{"compound": "melt-quenched amorphous InGaZnO4 (quench rate 3 K/ps)", "system": "O atom (bonded to 2 In and 2 Zn at 1.98 to 2.29 Å), quenched sample no. 8, free of defects", "method": "HSE06 on r2SCAN geometries", "remark": "such values missed their lab check; a learned potential made the glass", "¹⁷O C_Q [MHz]": 1.90}
{"compound": "low quartz (SiO2)", "system": "S-for-O substitution, most stable geometry for each charge state", "method": "HSE06", "remark": "not checked against measurements", "ΔV_rel (q = +1, EF = EV) [Å³]": 11.1, "V_rel (q = +1, EF = CBM) [Å³]": 28.0}